First-principles data

| Formula | Symmetry | System | Theory | Remark | Theoretical Eg (direct) [eV] | experimental value |
|---|---|---|---|---|---|---|
| LiNbO3-type ZnSnO3 | R3c | +2.25% uniaxial strain along [0001], other dimensions held | r2SCAN meta-GGA | - | 1.817 | unstrained ZnSnO3 (R3c): band gap 3.4 eV |
| TiSi₂C₃ | P6₃mc | +2% uniaxial strain along [0001] | DFT (PBEsol) | - | 1.465 | - |
| Hf₂SSeTe₂ | P3m1 | - | HSEsol | doubtful | 1.120 | - |
| Na₂TlInF₆ | R3 | +3% shear strain between [0001] and [11-20] | HSE06 hybrid DFT | - | 5.523 | - |
| beta-Ge₃N₄ | - | - | HSE06 hybrid DFT | - | 3.720 | - |
| GaAl3PAs3 | Cm | on the lattice of GaAl3PSb3 | rSCAN | - | 0.795 | - |
| Rb₂Na₂MgZn₃As₄ | Fmm2 | at 4.5 GPa | DSH | - | 1.571 | - |
| Rb₂TeS₂ | Cmc2₁ | +2% biaxial strain in the (001) plane | TASK | - | 1.886 | - |
| KTlPb₂Cl₆ | R3 | +3% biaxial strain in the (10-10) plane, other dimensions held | HSE06 hybrid DFT | - | 3.961 | - |
| In₂GaAl₃Sb₆ | C222 | - | DFT-LDA | - | 0.325 | - |
| ordered Sc₀.₅Al₀.₅N | R3̄m | +3% biaxial strain in the (0001) plane | DFT-LDA | - | 1.656 | - |
| ordered In₀.₂₅Ga₀.₇₅P | R3m | on the lattice of InGa3As4 | CAM-B3LYP | - | 3.562 | - |